- KCl3 (001) (P-1, no. 2), 22.8 Å thin film: PBEsol theoretical Eg 2.4 eV
- BaPtAuAs2 (Cmme, no. 67), Rb substitutional on Ba, 1 of 6 replaced: r2SCAN+SOC (remark: doubtful: it includes the strain energy of another functional's geometry) substitutional energy 2.3 eV
- CdHgZn2Te4 (I-4, no. 82): r2SCAN0 atomic volume 31 Å³/atom
- SrPd6Si4 (P-6m2, no. 187), neutral Si-on-Pd antisite defect (11-fold site), 33 atoms per supercell: r2SCAN average outward displacement of the defect's nearest neighbors 0.019 Å, displacement d_max of the most displaced host atom 0.070 Å
- Fe4ZnGa (C2/m, no. 12): PET-OMat-S (machine-learned potential) (remark: without LO-TO splitting) highest Γ-point phonon frequency 282 cm-1
- SrAuZn2Sn (I4mm, no. 107), Ge substitutional on Sn, 20% Ge-doped: r2SCAN density of states within about 0.4 eV of the Fermi energy 0.324 states/eV per atom
- Hf2PdCu2 (100) (P4/mbm, no. 127), 3.4 Å thin film: HSE06 vacuum work function 3.9 eV
- LaIrPtSi2 (100) (P4/nmm, no. 129), 8.4 Å thin film: N12-SX theoretical Eg 0.0 eV